First-principles data

Sn₄Hg₂Se₅Te in P3m1 by rev-vdW-DF2 => near-Fermi-level density of states (DOS, window half-width ≈ 0.4 eV) 0.377 states/eV per atom
ZnCuAgSiTe₄ in I-4 by HISS => bulk modulus B 51 GPa